{"compound": "PbCrO4B", "space_group": "Pnma, #62", "system": "(101) facet, B termination above Pb", "method": "r2SCAN+U", "energy of filled surface states above the top of the valence band [eV]": 0.66, "mean in-plane tensile surface stress [N/m]": 0.4}
{"compound": "wolframite InTaO4", "space_group": "P2/c", "system": "(11-1) surface, ending in O over O and O", "method": "r2SCAN", "energy of filled surface states above the top of the valence band [eV]": 0.39, "unoccupied surface-state depth (Ec − Ess) [eV]": 0.23, "mean in-plane tensile surface stress [N/m]": 2.1}
{"compound": "GdSO5H", "space_group": "P21/c, #14", "system": "(10-2) facet, O termination above O and H", "method": "r2SCAN", "energy of filled surface states above the top of the valence band [eV]": 0.52, "mean in-plane tensile surface stress [N/m]": 1.2}
{"compound": "Te2Se", "space_group": "P63mc, #186", "system": "(11-20) facet, Te2Se termination above Te2Se", "method": "r2SCAN+rVV10", "energy of filled surface states above the top of the valence band [eV]": 0.24, "mean in-plane tensile surface stress [N/m]": -0.4}
{"compound": "CsGaTe2", "space_group": "C2/c", "system": "(11-1) surface, ending in Cs over Te and Cs2Te2", "method": "r2SCAN+rVV10", "energy of filled surface states above the top of the valence band [eV]": 0.82, "unoccupied surface-state depth (Ec − Ess) [eV]": 0.58, "mean in-plane tensile surface stress [N/m]": 0.0}
{"compound": "PbRbIO6", "space_group": "P6322, #182", "system": "(10-12) facet, O termination above O", "method": "r2SCAN", "energy of filled surface states above the top of the valence band [eV]": 1.41, "unoccupied surface-state depth (Ec − Ess) [eV]": 0.49, "mean in-plane tensile surface stress [N/m]": -0.2}
{"compound": "SrSi2B2O8", "space_group": "Pnma", "system": "(001) surface, ending in 2 Si over 3 O", "method": "r2SCAN", "energy of filled surface states above the top of the valence band [eV]": 0.71, "mean in-plane tensile surface stress [N/m]": 1.0}
{"compound": "Ga2GeS", "space_group": "I-42d", "system": "(101) surface, ending in half a plane of Ga over S, Ga and Ge", "method": "r2SCAN", "energy of filled surface states above the top of the valence band [eV]": 0.33, "unoccupied surface-state depth (Ec − Ess) [eV]": 0.15, "mean in-plane tensile surface stress [N/m]": 1.6}
{"compound": "La2Si3O9", "space_group": "C2/m", "system": "(001) surface, ending in half a plane of O over 2 O and Si", "method": "r2SCAN", "energy of filled surface states above the top of the valence band [eV]": 0.60, "mean in-plane tensile surface stress [N/m]": 1.6}
{"compound": "CaSiTeO6", "space_group": "P312, #149", "system": "(0001) facet, a half-occupied layer of Ca termination above 3 O", "method": "r2SCAN", "energy of filled surface states above the top of the valence band [eV]": 0.28, "mean in-plane tensile surface stress [N/m]": -1.5}
{"compound": "K2NaTlO3", "space_group": "P21/c", "system": "(001) surface, ending in O over 2 K", "method": "r2SCAN", "energy of filled surface states above the top of the valence band [eV]": 0.37, "mean in-plane tensile surface stress [N/m]": -0.5}
{"compound": "ZrHf2N4", "space_group": "Cmcm, #63", "system": "(130) facet, N termination above Zr", "method": "r2SCAN", "energy of filled surface states above the top of the valence band [eV]": 0.20, "mean in-plane tensile surface stress [N/m]": 2.2}
{"compound": "ZrBaGeO5", "space_group": "C2/c, #15", "system": "(130) facet, 2 O termination above O", "method": "r2SCAN", "energy of filled surface states above the top of the valence band [eV]": 1.03, "mean in-plane tensile surface stress [N/m]": 1.2}
{"compound": "HfSiO4", "space_group": "I41/amd, #141", "system": "(101) facet, Hf termination above 2 O", "method": "r2SCAN", "energy of filled surface states above the top of the valence band [eV]": 0.76, "unoccupied surface-state depth (Ec − Ess) [eV]": 0.89, "mean in-plane tensile surface stress [N/m]": -0.2}
{"compound": "Ca2PN3", "space_group": "Cmce, #64", "system": "(010) facet, Ca termination above N", "method": "r2SCAN", "energy of filled surface states above the top of the valence band [eV]": 0.10, "mean in-plane tensile surface stress [N/m]": 1.7}
{"compound": "VTaO5", "space_group": "Pnma, #62", "system": "(100) facet, O termination above V", "method": "r2SCAN", "energy of filled surface states above the top of the valence band [eV]": 0.24, "mean in-plane tensile surface stress [N/m]": -0.1}
{"compound": "CaAs2O6", "space_group": "P-31m, #162", "system": "(10-10) facet, a half-occupied layer of CaO2 termination above As", "method": "r2SCAN", "energy of filled surface states above the top of the valence band [eV]": 0.73, "unoccupied surface-state depth (Ec − Ess) [eV]": 0.11, "mean in-plane tensile surface stress [N/m]": 0.2}
{"compound": "AlMg2AgS4", "space_group": "I-42m, #121", "system": "(001) facet, a half-occupied layer of Mg termination above 2 S", "method": "r2SCAN", "energy of filled surface states above the top of the valence band [eV]": 0.64, "mean in-plane tensile surface stress [N/m]": -1.2}
{"compound": "monoclinic Nb2SrO6", "system": "(10-1) facet, O (out of Nb2O) termination above O, O, O, 2 Nb (out of Nb2O) and O", "method": "r2SCAN", "energy of filled surface states above the top of the valence band [eV]": 0.36, "mean in-plane tensile surface stress [N/m]": 1.4}
{"compound": "VRhO4", "space_group": "Cmcm, #63", "system": "(110) facet, V termination above O", "method": "r2SCAN", "energy of filled surface states above the top of the valence band [eV]": 0.66, "mean in-plane tensile surface stress [N/m]": 0.3}
{"compound": "cubic YOF", "space_group": "F-43m, #216", "system": "(110) facet, YOF termination above YOF", "method": "r2SCAN", "energy of filled surface states above the top of the valence band [eV]": 0.54, "unoccupied surface-state depth (Ec − Ess) [eV]": 1.22, "mean in-plane tensile surface stress [N/m]": 1.2}
{"compound": "SrNb6O16", "space_group": "Amm2", "system": "(010) surface, ending in Nb2O2 over O", "method": "r2SCAN", "energy of filled surface states above the top of the valence band [eV]": 0.18, "unoccupied surface-state depth (Ec − Ess) [eV]": 0.45, "mean in-plane tensile surface stress [N/m]": 2.6}
{"compound": "Sr2CaTeO6", "space_group": "P21/c", "system": "(10-1) surface, ending in O over O and O", "method": "r2SCAN", "energy of filled surface states above the top of the valence band [eV]": 1.25, "unoccupied surface-state depth (Ec − Ess) [eV]": 1.33, "mean in-plane tensile surface stress [N/m]": 0.8}
{"compound": "BeLiP", "space_group": "P4/nmm, #129", "system": "(100) facet, a half-occupied layer of BeLiP termination above BeLiP", "method": "r2SCAN", "energy of filled surface states above the top of the valence band [eV]": 0.51, "unoccupied surface-state depth (Ec − Ess) [eV]": 0.24, "mean in-plane tensile surface stress [N/m]": 0.2}
{"compound": "Ag2BaO2", "space_group": "I41/amd, #141", "system": "(101) facet, a half-occupied layer of Ag termination above BaO", "method": "r2SCAN", "energy of filled surface states above the top of the valence band [eV]": 0.31, "unoccupied surface-state depth (Ec − Ess) [eV]": 0.37, "mean in-plane tensile surface stress [N/m]": 0.4}
{"compound": "Ta2Ca2O7", "space_group": "Cmc21, #36", "system": "(110) facet, CaO termination above O", "method": "r2SCAN", "energy of filled surface states above the top of the valence band [eV]": 0.53, "mean in-plane tensile surface stress [N/m]": 0.1}
{"compound": "CaLa2O4", "space_group": "Pnma", "system": "(101) surface, ending in LaO over Ca", "method": "r2SCAN", "energy of filled surface states above the top of the valence band [eV]": 0.20, "unoccupied surface-state depth (Ec − Ess) [eV]": 0.35, "mean in-plane tensile surface stress [N/m]": -1.0}
{"compound": "monoclinic CsHSO4", "system": "(100) facet, O termination above O and Cs", "method": "r2SCAN", "energy of filled surface states above the top of the valence band [eV]": 0.20, "mean in-plane tensile surface stress [N/m]": 0.3}
{"compound": "MnBaF4", "space_group": "Cmc21, #36", "system": "(010) facet, F termination above F and Ba", "method": "r2SCAN+U", "energy of filled surface states above the top of the valence band [eV]": 0.23, "mean in-plane tensile surface stress [N/m]": -0.2}
{"compound": "Al4ZnO7", "space_group": "C2/c, #15", "system": "(100) facet, a half-occupied layer of ZnO termination above AlO2", "method": "r2SCAN", "energy of filled surface states above the top of the valence band [eV]": 0.90, "unoccupied surface-state depth (Ec − Ess) [eV]": 0.34, "mean in-plane tensile surface stress [N/m]": -2.0}
{"compound": "FeIn(BO3)2", "space_group": "R-3", "system": "(2-1-16) surface, ending in O over B, O, O, O, FeIn and O", "method": "r2SCAN+U", "energy of filled surface states above the top of the valence band [eV]": 0.32, "mean in-plane tensile surface stress [N/m]": 0.7}
{"compound": "GdBiO3", "space_group": "Cm", "system": "(010) surface, ending in Gd over 2 O", "method": "r2SCAN", "energy of filled surface states above the top of the valence band [eV]": 0.19, "mean in-plane tensile surface stress [N/m]": 1.3}